DFT results

According to r²SCAN, for the best-conducting or the mean polarisation, BaAlGeF (space group P4/nmm) has an energy of the lowest-lying plasmon mode for the most conducting or the mean polarization of 0.50 eV.

According to r²SCAN, for the best-conducting or the mean polarisation, C15 HfW2 (space group Fd-3m) (remark: above a zero of ε1 at 0.69 eV that is too damped to count) has an energy of the lowest-lying plasmon mode for the most conducting or the mean polarization of 21.60 eV.

At the r²SCAN+rVV10, for the best-conducting or the mean polarisation level, YGe3 (space group #63) shows an energy of the lowest-lying plasmon mode for the most conducting or the mean polarization of 16.19 eV.

At the PBEsol, for the best-conducting or the mean polarisation level, V3Sn (space group Cmcm) (wavelength: 555, thickness: 200) (remark: above a zero of ε1 at 0.86 eV that is too damped to count) shows an energy of the lowest-lying plasmon mode for the most conducting or the mean polarization of 18.84 eV.

At the r²SCAN, for the best-conducting or the mean polarisation level, NbNi3 (space group Pmmn) (remark: above a zero of ε1 at 0.54 eV that is too damped to count) shows an energy of the lowest-lying plasmon mode for the most conducting or the mean polarization of 10.00 eV.

At the r²SCAN, for the best-conducting or the mean polarisation level, Sc4GeSe3 (space group #139) (remark: above a zero of ε1 at 1.33 eV that is too damped to count) shows an energy of the lowest-lying plasmon mode for the most conducting or the mean polarization of 18.03 eV.

At the r²SCAN+rVV10, for the best-conducting or the mean polarisation level, Sc2Si (space group #62) (remark: above a zero of ε1 at 0.58 eV that is too damped to count) shows an energy of the lowest-lying plasmon mode for the most conducting or the mean polarization of 15.16 eV.

At the r²SCAN, for the best-conducting or the mean polarisation level, μ-phase Fe6Ta7 (remark: above a zero of ε1 at 0.21 eV that is too damped to count) shows an energy of the lowest-lying plasmon mode for the most conducting or the mean polarization of 21.42 eV.